[r2SCAN meta-GGA] Nd2RhGe6 (Amm2): formation energy = -0.6 eV per atom
[r2SCAN+rVV10] Na₄Th₃Te₈ (#166): formation energy = -1.3 eV per atom
[r2SCAN meta-GGA] KZr4Se5 (P63/mmc): formation energy = -1.5 eV per atom
[r2SCAN+rVV10] CeMgNi₄ (#216): formation energy = -0.3 eV per atom
[BEEF-vdW] BaCeN₂ (#129): formation energy = -1.0 eV per atom
[r2SCAN meta-GGA] ordered Ba₀.₂Sr₀.₈O (#87): formation energy = -2.9 eV per atom
[r2SCAN+rVV10] SrThI6 (P-31c): formation energy = -1.6 eV per atom
[r2SCAN+rVV10] Hf3Rh4Cd2 (I4/mmm): formation energy = -0.7 eV per atom
[r2SCAN meta-GGA] cubic perovskite AgMgF₃: formation energy = -2.8 eV per atom
[r2SCAN+rVV10] Zn₂GeSe₄ (#82): formation energy = -0.6 eV per atom
[GGA-PBE] BaAc₃ (#221): formation energy = 0.1 eV per atom
[BEEF-vdW] Li4Ca3O5 (R-3m): formation energy = -2.5 eV per atom
[r2SCAN+rVV10] TlInBr₄Cl₂ (#5): formation energy = -0.9 eV per atom
[r2SCAN meta-GGA] Ba₂Ru₂HgAs₂ (#139): formation energy = -0.8 eV per atom
[r2SCAN+rVV10] BaMgHg2S4 (I222): formation energy = -1.2 eV per atom
[r2SCAN+rVV10] Th₂PtSnGe₂ (#44): formation energy = -0.8 eV per atom
[r2SCAN+rVV10] LiYF4 (I41/a): formation energy = -4.1 eV per atom
[GGA-PBE] NiCuBe₆ (#187): formation energy = -0.2 eV per atom
[GGA-PBE] Pt₂B₂N (#139): formation energy = -0.3 eV per atom
[r2SCAN meta-GGA] BaScCu₈ (#160): formation energy = 0.0 eV per atom
[r2SCAN meta-GGA] Rh₆TlSb₄ (#187): formation energy = -0.4 eV per atom
[r2SCAN meta-GGA] Cs2AuRhCl6 (P-3m1): formation energy = -1.3 eV per atom
[r2SCAN meta-GGA] Tm₃Y₂Pd₂Tl (#121): formation energy = -0.6 eV per atom
[DFT-LDA] Hf2Ti2NbSn3 (C2/m): formation energy = -0.4 eV per atom
[r2SCAN meta-GGA] CeZrSi₂ (#11): formation energy = -0.8 eV per atom
[GGA-PBE] cubic nickel disulfide: formation energy = -0.2 eV per atom [lab value: formation enthalpy -131.4 kJ/mol (298 K)]
[r2SCAN+D4] molybdenum dioxydichloride (MoO₂Cl₂) (#4): formation energy = -1.6 eV per atom [lab value: MoO2Cl2 (phase not stated): formation enthalpy -169.8 kcal/mol]
[GGA-PBE] BaLa₃Sb₂ (#129): formation energy = -0.9 eV per atom
[r2SCAN+rVV10] TlScS₂ (#194): formation energy = -1.6 eV per atom
[r2SCAN meta-GGA] TlGaSiTe₄ (#82): formation energy = -0.3 eV per atom
[r2SCAN meta-GGA] La₂Cu₂In (#127): formation energy = -0.4 eV per atom
[r2SCAN meta-GGA] Ni2Pd2Bi3Sb (Pmm2): formation energy = -0.2 eV per atom